ruthenium silicide (RuSi) (Pm-3m), vacancy-mediated copper diffusion, substitutional on the Ru site, paired with a Ru vacancy, chemical potentials limited by the elemental phases or spontaneous vacancy formation, competing compounds neglected by optB86b-vdW on r2SCAN geometries (remark: the same calculation in r2SCAN missed its lab check; an upper bound; diffusion in real samples may be far faster) => diffusion activation energy at the equilibrium vacancy concentration under Ru-rich conditions 4.61 eV, diffusion activation energy at the equilibrium vacancy concentration under Si-rich conditions 4.01 eV
niobium carbide (NbC) (Fm-3m), vacancy-mediated manganese diffusion, substitutional on the Nb site, paired with a Nb vacancy, chemical potentials limited by the elemental phases or spontaneous vacancy formation, competing compounds neglected by DFT (r2SCAN) (remark: this method missed its lab check; diffusion in real samples may be far faster) => diffusion activation energy at the equilibrium vacancy concentration under Nb-rich conditions 7.47 eV, diffusion activation energy at the equilibrium vacancy concentration under C-rich conditions 7.41 eV
Ag (Fm-3m), vacancy-mediated ruthenium diffusion, on the Ag sublattice, in a pair with one Ag vacancy by RPBE on r2SCAN geometries (remark: the same calculation in r2SCAN missed its lab check on differences between solutes) => activation energy of diffusion with equilibrium vacancies 1.72 eV, Q at fixed vacancy concentration 1.09 eV
Ti2CN (I41/amd), vacancy-mediated germanium diffusion, ordered compound, not a random alloy, X_Ti–V_Ti pair (X = migrating atom) by optB86b-vdW on r2SCAN geometries (remark: the same calculation in r2SCAN missed its lab check; diffusion in real samples may be far faster) => activation energy of diffusion with equilibrium vacancies, referenced to bulk Ti 9.50 eV